Calculated properties

With hybrid DFT (HSE06), we obtain for the complex formed by a substitutional Te impurity at the P site and a substitutional Si impurity at the Ga site in zinc-blende gallium monophosphide (F4̄3m, No. 216) (charge +1, spin 1/2, about C3v symmetry, nucleus: P with 4 Ga at 2.36 Å, 5.52 Å from the atom with the most spin, mean of 3 alike) (remark: this charge is never the stable one; the isotropic part lacks core polarization) a smallest-magnitude principal value of the ³¹P hyperfine tensor of 40.6 MHz, an intermediate-magnitude principal value of the ³¹P hyperfine tensor of 40.8 MHz and a largest-magnitude principal value of the ³¹P hyperfine tensor of 50.5 MHz.